Computed values

compound; case; theory; remark; isotropic ¹⁴N hyperfine coupling a [MHz]; axial ¹⁴N hyperfine coupling b (A∥ = a + 2b) [MHz]
beta-silicon nitride; substitutional rhodium on the silicon site (RhSi), charge -2, spin 3/2, about Cs symmetry, nucleus: N with 3 Si at 1.74 to 1.76 Å, 2.95 Å from the atom with the most spin; r2SCAN on HSE06 geometries; in a test radical the isotropic part was over 25% off the all-electron value; 4.08; 0.82